{"compound": "Cr₂O₃", "space_group": "R-3c", "system": "+1% (10-10) biaxial strain", "method": "rigid-ion Morse (force field)", "E(ε) − E(0) [meV per atom]": 2.409, "mean biaxial stress (tension positive) [GPa]": 3.913}
{"compound": "Ge3SiO8", "space_group": "Immm", "system": "-3.6% uniaxial strain along [100], other dimensions held", "method": "rigid-ion Morse (force field)", "E(ε) − E(0) [meV per atom]": 23.97, "uniaxial stress (+ tensile, − compressive) [GPa]": -24.43}
{"compound": "Sn2SSe3", "space_group": "P-3m1", "system": "+1% uniaxial strain along [1-100]", "method": "MACE-MPA-0+D3(BJ) (machine-learned potential)", "E(ε) − E(0) [meV per atom]": 0.646, "uniaxial stress (+ tensile, − compressive) [GPa]": 0.821}
{"compound": "In₂GaAlN₄", "space_group": "Pm", "system": "uniaxial strain ε = +2% along [010]", "method": "GFN1-xTB (tight binding)", "E(ε) − E(0) [meV per atom]": 1.721, "uniaxial stress (+ tensile, − compressive) [GPa]": 1.971}
{"compound": "CuGaSi", "space_group": "P4/nmm", "system": "-3% (001) biaxial strain", "method": "DFT-LDA", "remark": "doubtful", "E(ε) − E(0) [meV per atom]": 5.884}
{"compound": "Si₂GeO₆", "space_group": "C222", "system": "+1.6% (001) biaxial strain", "method": "DFT (PBEsol)", "E(ε) − E(0) [meV per atom]": 2.467, "mean biaxial stress (tension positive) [GPa]": 1.841}
{"compound": "InGaAsSb", "space_group": "Pmm2", "system": "under uniaxial strain of +2.4% in the [100] direction, other dimensions fixed", "method": "DFT-LDA", "E(ε) − E(0) [meV per atom]": 4.778, "uniaxial stress (+ tensile, − compressive) [GPa]": 2.199}
{"compound": "Sc₃Al₂InN₆", "space_group": "C2/m", "system": "+3% biaxial strain parallel to (001), zero out-of-plane strain", "method": "SevenNet-0 (machine-learned potential)", "E(ε) − E(0) [meV per atom]": 28.02, "mean biaxial stress (tension positive) [GPa]": 12.67}